Computed values

We ran DFT-PBEsol on monoclinic ZrSi3O8 (space group Pm) and found that its mean Si-site bond distance (CN = 5) is 1.737 Å.

When monoclinic ordered Hf0.5Zr0.5SiO4 (space group Pm) is calculated with DFT-PBE, the mean Si-site bond distance (CN = 5) is 1.750 Å.

We ran DFT-PBEsol on SiWO5 (space group Pm) and found that its mean Si-site bond distance (CN = 5) is 1.739 Å.

When monoclinic SiPSe3 (space group P21/c) is calculated with DFT-PBE, the mean Si-site bond distance (CN = 5) is 2.901 Å.

We ran DFT-PBEsol on monoclinic ZrSiO4 (space group P21/m) and found that its mean Si-site bond distance (CN = 5) is 1.737 Å.